Lu2O2(CN2) (space group P-3m1), temperature: 1600 by PET-MAD, by classical dynamics -> average linear CTE (300–1600 K, MD with a universal MLIP) 10.3 ×10⁻⁶ K⁻¹